- ordered Sn0.5Ge0.5Te (Fdd2): HISS+SOC theoretical band gap 0.7 eV
- K2NiF4-type dicalcium silicate (I4/mmm): HISS theoretical band gap 7.1 eV
- NaGeBiTe3 (P3m1), (11-20)-oriented surface, film thickness 4.3 Å: HISS theoretical band gap 2.0 eV
- LaRhBN (P4/nmm), (001) surface, 14.9 Å film: HSE06 theoretical band gap 0.0 eV
- LaAuAs, (11-20) film, about 9 Å thick (on the ordered crystal's own axes), with Ni for the outermost Au: HSE06 theoretical band gap 0.0 eV
- LiFeHfTiO6 (R3): HSE06 theoretical band gap 3.8 eV
- Fe6Ge2P (P-62m), (10-10)-oriented surface, film thickness 10.9 Å: PBEsol theoretical band gap 0.0 eV
- TiNbCu (P4/nmm): r2SCAN+D3(BJ) theoretical band gap 0.0 eV
- CaMg5Ag2 (Immm), (100)-oriented surface, film thickness 7.2 Å: HSE06 theoretical band gap 0.0 eV
- BaMnPF (P4/nmm): LDA theoretical band gap 0.0 eV
- VIrAl2 (Fm-3m), (110) surface, 4.3 Å film: PBEsol theoretical band gap 0.0 eV
- ordered ZrSb0.5As0.25P0.25 (P-3m1), (11-20)-oriented surface, film thickness 7.7 Å: HSE06 theoretical band gap 0.0 eV